Computed values

rigid-ion Morse (force field) predicts that BaSrTi₂O₆ (BST50) in #160 (+1% (0001) biaxial strain) (remark: doubtful) has an energy relative to the unstrained cell of 2.872 meV/atom and a mean in-plane stress, positive in tension of 3.619 GPa.
rigid-ion Morse (force field) predicts that ZnSnO₃ (zinc metastannate) in #12 (uniaxially strained by +4.5% along [001], zero transverse strain) has an energy relative to the unstrained cell of 15.35 meV/atom and a uniaxial stress, positive in tension of 8.684 GPa.
EAM (force field) gives A15 AuTa₃ (+1.5% (001) biaxial strain, out-of-plane dimension fixed) an energy relative to the unstrained cell of 10.84 meV/atom and a mean in-plane stress, positive in tension of 5.987 GPa.
LDA predicts that InScN2 in P3m1 (+2% uniaxial strain along [1-100]) has an energy relative to the unstrained cell of 2.363 meV/atom and a uniaxial stress, positive in tension of 2.756 GPa.
PBEsol predicts that GeSi₃O₈ in #71 (+1.5% (001) biaxial strain, out-of-plane dimension fixed) has an energy relative to the unstrained cell of 8.617 meV/atom and a mean in-plane stress, positive in tension of 11.41 GPa.
PET-OMat-S+D3(BJ) (machine-learned potential) predicts that 1T-hafnium diselenide in #164 ([112̄0] axis strained uniaxially by -1%) has an energy relative to the unstrained cell of 0.826 meV/atom and a uniaxial stress, positive in tension of -1.111 GPa.
r2SCAN+rVV10 gives MgI₂ (magnesium iodide) in #166 (+3% (0001) biaxial strain) an energy relative to the unstrained cell of 10.84 meV/atom and a mean in-plane stress, positive in tension of 1.622 GPa.
LDA predicts that MgZn3O4 in Cm (+5.4% shear strain between [010] and [100]) has an energy relative to the unstrained cell of 4.214 meV/atom and a shear stress of 2.172 GPa.
PET-MAD-S 1.6 (machine-learned potential) predicts that SnGeN₂ in #46 (strained +3.6% in shear between [001] and [100]) has an energy relative to the unstrained cell of 2.889 meV/atom and a shear stress of 1.876 GPa.
GFN1-xTB (tight binding) predicts that 4H-Ge in P63/mmc (+3% biaxial strain in the (10-10) plane, other dimensions held) has an energy relative to the unstrained cell of 20.15 meV/atom and a mean in-plane stress, positive in tension of 4.057 GPa.
PBE+D3(BJ) predicts that Ga₄TeSeS₂ in #156 (+1.6% (0001) biaxial strain) has an energy relative to the unstrained cell of 3.878 meV/atom and a mean in-plane stress, positive in tension of 1.640 GPa.
PET-OMat-S (machine-learned potential) predicts that SnSi₇ in #146 (-4.5% (112̄0) biaxial strain, out-of-plane dimension fixed) has an energy relative to the unstrained cell of 46.67 meV/atom and a mean in-plane stress, positive in tension of -9.322 GPa.
PBE gives MgZrO₃ (magnesium zirconate) in #8 (-1.2% (001) biaxial strain) an energy relative to the unstrained cell of 3.219 meV/atom and a mean in-plane stress, positive in tension of -3.285 GPa.
PET-OMat-S (machine-learned potential) gives Ti2SiGe in Pmmm (+1% biaxial strain in the (001) plane) an energy relative to the unstrained cell of 2.374 meV/atom and a mean in-plane stress, positive in tension of 2.408 GPa.
EAM (force field) predicts that NiPdPtFe in #47 (-2.4% (010) biaxial strain) has an energy relative to the unstrained cell of 9.128 meV/atom and a mean in-plane stress, positive in tension of -4.949 GPa.
PBE gives vacancy-ordered double perovskite Cs2TeCl6 in Fm-3m (-1.6% uniaxial strain along [110]) an energy relative to the unstrained cell of 0.760 meV/atom and a uniaxial stress, positive in tension of -0.220 GPa.
GFN1-xTB (tight binding) gives AlGa₂P₃ in #156 (+1% (112̄0) biaxial strain, out-of-plane dimension fixed) an energy relative to the unstrained cell of 2.246 meV/atom and a mean in-plane stress, positive in tension of 1.592 GPa.
GFN1-xTB (tight binding) gives In₄PAs₂Sb in #38 ([010] axis strained uniaxially by +1.6%) an energy relative to the unstrained cell of 0.666 meV/atom and a uniaxial stress, positive in tension of 0.461 GPa.
PET-OMAD-S (machine-learned potential) predicts that InBAs₂ in #115 (+3% (001) biaxial strain) has an energy relative to the unstrained cell of 10.17 meV/atom and a mean in-plane stress, positive in tension of 2.940 GPa.
PBE+D3(BJ) predicts that SnHfS₂Se₂ in #156 (+3% (0001) biaxial strain, out-of-plane dimension fixed) has an energy relative to the unstrained cell of 18.72 meV/atom and a mean in-plane stress, positive in tension of 3.973 GPa.
GFN1-xTB (tight binding) predicts that Ga2Al3P2As3 in Imm2 (-2% biaxial strain in the (100) plane) has an energy relative to the unstrained cell of 7.263 meV/atom and a mean in-plane stress, positive in tension of -2.657 GPa.
MACE-MPA-0 (machine-learned potential) predicts that beta-quartz silica (+1% (101̄0) biaxial strain) has an energy relative to the unstrained cell of 1.877 meV/atom and a mean in-plane stress, positive in tension of 2.147 GPa.
GFN1-xTB (tight binding) gives Si₄GeSn₃ in #160 (+1.6% (0001) biaxial strain) an energy relative to the unstrained cell of 3.626 meV/atom and a mean in-plane stress, positive in tension of 1.330 GPa.
PBEsol predicts that GeSiSb₂O in #9 ([001] axis strained uniaxially by +2%) has an energy relative to the unstrained cell of 1.174 meV/atom and a uniaxial stress, positive in tension of 0.870 GPa.